## Pb₂CdSnSe₄ in P2/m, monoclinic
PBEsol results
remark: without LO-TO splitting
maximum zone-center phonon frequency (no LO-TO splitting): 148 cm-1

## SnGe3 in Cmcm
LDA results
remark: doubtful: it includes the strain energy of another functional's geometry
formation energy from the elements: 0.03 eV per atom

## Mg4CdO5 in I4/m
PET-MAD-S 1.6 (machine-learned potential) results
lowest Γ-point phonon frequency excluding acoustic modes (imaginary reported as negative): 172.4 cm-1
orientation-averaged phonon thermal conductivity at 300 K: 8.447 W/mK
lattice thermal conductivity perpendicular to the c axis at 300 K: 7.697 W/mK
lattice thermal conductivity in the c direction at 300 K: 9.948 W/mK
mean κ_lat of the monoisotopic crystal at T = 300 K: 8.599 W/mK

## AlGa₅N₆ in R3, rhombohedral
r²SCAN results
remark: without LO-TO splitting
maximum zone-center phonon frequency (no LO-TO splitting): 706 cm-1